DFT results

Within LDA, Pt₂NbMg (space group P4/mmm) (remark: doubtful) is found to have an electronic DOS in a window of about ±0.2 eV centered on the Fermi energy of 0.406 states/eV per atom and an average Fermi velocity of 5.795 10⁵ m/s.
Within SevenNet-l3i5 (machine-learned potential), Ta₂Cr₂C₃ (space group C2/m) ((010) in-plane biaxial strain of +2%) is found to have a volume per atom of 11.2 A^3/atom.
Sn₃S₄Se₂ (space group C2/m) ([010] axis strained by -4.5%, remaining dimensions unchanged) was studied in r2SCAN+D3(BJ) (remark: without LO-TO splitting), where its ω_max(Γ) equals 344 cm^-1.
BiLaO₄ (space group I4₁/a) was studied in MS-B86bl, where its heat of formation equals -1.86 eV/atom.